DFT results

compound	space group	theory	result
Rb2UTe2Se	C2/m	r²SCAN+rVV10	electron density-of-states effective mass 11 m₀; effective density of states at the conduction band edge at 300 K 9.6e+20 cm^-3; CB1–CB2 separation within the CBM spin channel 0.00 eV; effective mass of holes 10 m₀; density of states effective mass of holes 10 m₀; effective density of states in the valence band at 300 K 8.1e+20 cm^-3
monoclinic Rb2PbCd2Se4	C2/m, no. 12	r²SCAN+rVV10	electron density-of-states effective mass 0.63 m₀; effective density of states at the conduction band edge at 300 K 1.3e+19 cm^-3; energy separation between the two lowest conduction bands 0.54 eV; effective mass of holes 1.0 m₀; density of states effective mass of holes 3.0 m₀; effective density of states in the valence band at 300 K 1.3e+20 cm^-3
Fr2AgGaF6	Fm-3m	r²SCAN	electron density-of-states effective mass 0.43 m₀; effective density of states at the conduction band edge at 300 K 7e+18 cm^-3; energy separation between the two lowest conduction bands 4.02 eV; effective mass of holes 3.0 m₀; density of states effective mass of holes 13 m₀; effective density of states in the valence band at 300 K 1.2e+21 cm^-3
monoclinic K3Cu3Ta2S8	C2/c, no. 15	r²SCAN+rVV10	electron density-of-states effective mass 4.9 m₀; effective density of states at the conduction band edge at 300 K 2.7e+20 cm^-3; energy separation between the two lowest conduction bands 0.00 eV; effective mass of holes 2.9 m₀; density of states effective mass of holes 5.3 m₀; effective density of states in the valence band at 300 K 3.1e+20 cm^-3
orthorhombic PbS3O10	Pbcn, no. 60	r²SCAN	electron density-of-states effective mass 3.0 m₀; effective density of states at the conduction band edge at 300 K 1.3e+20 cm^-3; energy separation between the two lowest conduction bands 0.00 eV; effective mass of holes 18 m₀; density of states effective mass of holes 17 m₀; effective density of states in the valence band at 300 K 1.8e+21 cm^-3
triclinic Cs2Pu3O8(SeO3)2	P-1, no. 2	r²SCAN	electron density-of-states effective mass 14 m₀; effective density of states at the conduction band edge at 300 K 1.3e+21 cm^-3; CB1–CB2 separation within the CBM spin channel 0.16 eV; energy offset to the CBM of the other spin channel 0.43 eV; effective mass of holes 7.7 m₀; density of states effective mass of holes 4.8 m₀
KLiO	Cmce	r²SCAN	electron density-of-states effective mass 0.48 m₀; effective density of states at the conduction band edge at 300 K 8.3e+18 cm^-3; energy separation between the two lowest conduction bands 1.20 eV; effective mass of holes 3.9 m₀; density of states effective mass of holes 15 m₀; effective density of states in the valence band at 300 K 1.5e+21 cm^-3
KVTeO5	P21/c	r²SCAN	electron density-of-states effective mass 7.1 m₀; effective density of states at the conduction band edge at 300 K 4.8e+20 cm^-3; energy separation between the two lowest conduction bands 0.00 eV; effective mass of holes 3.6 m₀; density of states effective mass of holes 6.8 m₀; effective density of states in the valence band at 300 K 4.5e+20 cm^-3